compound  space group  case  method  remark  ¹⁷⁷Hf isotropic hyperfine parameter a<sub>iso</sub> [MHz]  ¹⁷⁷Hf anisotropic hyperfine parameter b (A∥ = a + 2b) [MHz]
monoclinic hafnium oxide  P2<sub>1</sub>/c  Ti–In defect pair (Ti<sub>Hf</sub>–In<sub>Hf</sub>), charge 0, spin 1/2, about C1 symmetry, nucleus: Hf with 7 O at 2.04 to 2.21 Å, 2.21 Å from the atom with the most spin  r²SCAN on HSE06 geometries  hardly checked against measurements for such a metal; a lower, rearranged state exists; the isotropic part lacks core polarization  -15.3  -0.57